DFT results

## MoWS2Se2 in P2/m
rev-vdW-DF2 results
remark: doubtful
effective mass of electrons: 0.66 m_0